First-principles data

With r²SCAN+rVV10, we obtain for the reaction Ta-N + NH3 → Ta-NH2 + H-N of one molecule with one Ta-N bond in Ta<sub>3</sub>N<sub>5</sub> (amorphous) (at one 2.04 Å bond picked as typical, with the attacked Ta bonded to 6 N, and the leaving N to 4 Ta at angles of 99°, 112° and 127° to the bond, with the molecule beside it, before it reacts) (remark: a learned potential made the glass; other bonds change too) an internuclear distance r between the attacked tantalum and the leaving nitrogen of 2.05 Å, a separation between the Ta under attack and the incoming molecule's N of 3.41 Å, a d(N_molecule–H_transferred) of 1.02 Å and an internuclear distance r from the migrating H to the leaving-group N of 3.49 Å.